Computed values

formula & system & method & remark & result \\
\hline
reaction Rh(Me-amd)(CO)2(g) + 5/4 O2(g) → Rh(s) + 2 HCN(g) + 3 CO(g) + CH4(g) + 3/2 H2O(g) & Me-amd: N,N'-dimethylacetamidinate & r2SCAN+rVV10//rev-vdW-DF2 & this method missed its lab check, putting depositions too far uphill & electronic reaction energy ΔE$_r$ -0.21 eV; ΔG at 200 °C with each gas at 1 bar -4.25 eV; ΔG at 300 °C with each gas at 1 bar -5.01 eV; ΔG at 400 °C with each gas at 1 bar -5.76 eV \\
Co substituting for Si at the Σ11 (113)[1-10] symmetric tilt grain boundary in fluorite CoSi2 & most stable site, one antisite atom per 0.94 nm² & DFT (r2SCAN) & - & shortest Co-Si interatomic distance around the antisite 2.14 Å; distance from the Co antisite atom to the nearest other Co atom 2.32 Å; QTAIM charge of the Co antisite atom -0.45 e; m_Co,antisite (Hirshfeld) 0.79 Bohr magnetons; atomic volume of the Co antisite from Voronoi tessellation 11.5 Å3 \\
PhSH adsorbed on amorphous SiO2 with 4.1 Si-CH3 per nm² & non-dissociative adsorption, θ = 0.69 nm⁻² & ωB97M-V//r2SCAN+rVV10 & not checked against measurements; one small patch, and a learned potential made the glass & adsorbate binding energy E$_b$ (more negative = stronger binding) -0.86 eV \\
Al(CH$_3$)$_3$I(ads) → Al(CH$_3$)$_2$I(ads) + CH$_3$(ads) on Al$_3$Ti(110) with Al termination & - & r2SCAN+rVV10//rev-vdW-DF2 & the same calculation in rev-vdW-DF2 missed its lab check; only an estimate, as no saddle converged & forward activation barrier from the adsorbed reactant 0.42 eV \\
β-Si3N4(0001) with 6.0 NH2 and 6.0 NH per nm² & reaction N-SiH2Cl* + N2H4 → N-SiH2(NHNH2)* + HCl (co-reactant's ligand exchange; following N-H* + SiH2Cl2 → N-SiH2Cl* + HCl; the grafted Si is bonded to one NH of the surface), 1.50 nm² cell & ωB97M-V//r2SCAN+rVV10 & not checked against measurements & ΔE$_{ads}$ before reaction (negative if bound) -0.45 eV \\
amorphous In-Ga-Zn-O (In:Ga:Zn = 2:1:2) & Ga atom (bonded to 4 O; 3.31 Å from the defect) at interstitial H (charge -1; as a hydroxyl; nearest metals Zn at 2.6 Å, In at 2.7 Å, In at 2.7 Å, In at 2.8 Å and Zn at 3.0 Å) & HSE06 on r2SCAN geometries & such values missed their lab check; a learned potential made the glass; metals trap two of the electrons, and in HSE06 such forms are almost never as stable as charge +1; includes a lasting rearrangement of the glass & ⁷¹Ga quadrupolar coupling constant C_Q -17.5 MHz \\
amorphous In-Ga-Zn-O (In:Ga:Zn = 1:2:1) & Ga atom (bonded to 4 O; 2.46 Å from the defect) at an O vacancy (charge +2; the missing O was bonded to 3 Ga; nearest metals Ga at 2.5 Å, Ga at 2.6 Å, Ga at 2.8 Å, Zn at 3.5 Å and Ga at 3.6 Å) & DFT (r2SCAN) & such values missed their lab check; a learned potential made the glass; includes a lasting rearrangement of the glass & ⁷¹Ga quadrupolar coupling constant C_Q 22.6 MHz; η (EFG) 0.83 \\
gaseous AlCl2(OMe)⁻ & doublet, anion of: dichloro(methoxo)aluminium & ωB97X-D3(BJ) & - & q$_{Hirshfeld}$(Al) 0.16 e; Hirshfeld (stockholder) charge of each Cl atom -0.37 e; q$_{Hirshfeld}$(OMe) -0.41 e; Hirshfeld ρ$_s$(Al) 0.80; spin population (Hirshfeld) of each chlorine atom 0.08; OCH3 group spin population (Hirshfeld) 0.05 \\
adsorbate-free Si(100) with buckled Si-Si dimers in a p(2×2) arrangement & C atom (in C9H17HfN2; bonded to H, 2 C and Hf; one of 5 alike) of the adsorbed product of the step HfCp(NMe2)3 → Hf(C5H5)(NMe2)2* + NMe2*, surface coverage 0.85 nm⁻² & r2SCAN ΔSCF on r2SCAN+rVV10 geometries & not checked against measurements; the product may have lower forms & carbon 1s core-electron binding energy shift (ΔCEBE) relative to C bonded to H, 2 C and Hf in tris(dimethylamino)cyclopentadienyl hafnium vapor 0.23 eV; initial-state part of the C 1s shift (relative to C bonded to H, 2 C and Hf in gaseous HfCp(NMe2)3) 1.79 eV; final-state (screening) part of the C 1s shift (relative to C bonded to H, 2 C and Hf in gaseous HfCp(NMe2)3) -1.56 eV \\
one Zn atom on free-standing monolayer 1T-PtS2 with two S vacancies, one in each face and as close as they can be & - & r2SCAN+rVV10 & this method missed its lab check; the empty opening is metastable & binding energy at the global-minimum site with respect to the free atom, positive if bound 2.07 eV; E$_{TS}$ − E$_{free}$ atom for penetration through the sheet -1.04 eV; most favorable site energy measured from bulk zinc -0.38 eV; ΔE$_{TS}$ for passing through the sheet (ref. bulk Zn) 0.64 eV; relative energy of the deepest site (zero: adatom on pristine sheet) -0.96 eV; transition-state energy of through-layer migration, adatom on the pristine layer as reference 0.07 eV \\
gas-phase reaction ZnH(tBu) → ZnH2 + Me2C=CH2 & - & ωB97M(2)//PBE0-D3(BJ) & not checked against measurements & 298 K reaction enthalpy 75.0 kJ/mol \\
gaseous TiH2⁺ & quartet, rearranged, cation of: titanium dihydride & ωB97X-D3(BJ) & - & distance between the closest pair of titanium and hydrogen atoms 2.123 Å; angle between two Ti–H bonds 21 degrees \\